When an inhibitor layer of p-toluidine (bound by toluidine + OH* → C7H8N* + H2O) on a-SiO2 slab with 4.1 surface OH per nm² (cell footprint 1.45 nm²) is calculated with optB88-vdW//r2SCAN+rVV10 (remark: r2SCAN+rVV10 missed its lab check on layers' densities and losses; one patch of a glass that a learned potential made; the full layer is unfavourable at 200 °C and 100 Pa; the slab has a lower form; this layer may not form), the saturation coverage (until sites run out or further molecules gain over 0.5 eV less than the first) is 3.4 molecules per nm².
We ran optB88-vdW//rev-vdW-DF2 on cleavage of hydrogen from surface-bound Ta(CH3)3Cl2, with Ta(CH2)(CH3)2Cl2 and H both staying adsorbed, on TaSi2(10-12) terminated by silicon (remark: the same calculation in rev-vdW-DF2 missed its lab check; the barrier may be too low, as DFT didn't follow the whole path) and found that its activation barrier from the adsorbed reactant is 0.53 eV and its energy of the transition state relative to the gas-phase reactant is -0.55 eV.
When the reaction Mo(N(CH3)2)2(NH3)* → Mo(N(CH3)2)(NH3)* + N(CH3)2* on Mo/N-terminated β-Mo2N(001) is calculated with rev-vdW-DF2 (remark: this method puts whole depositions too far uphill), the reaction energy (each species adsorbed separately) is 0.75 eV.
We ran r2SCAN+rVV10 on the reaction [CHO2]* + MoO2Cl2 → Cl* + [CHO2]MoO2Cl* at a full inhibitor layer of HCOOH (bound by HCOOH + OH* → CHO2* + H2O; 4.5 per nm²) on amorphous Al2O3 with 7.2 OH per nm² (1.11 nm² cell) (remark: not checked against measurements; an unconfirmed saddle; one patch of a glass that a learned potential made; the slab has a lower form) and found that its transition-state energy (relative to the separated reactants) is 0.34 eV and its activation barrier (from the adsorbed state) is 1.35 eV.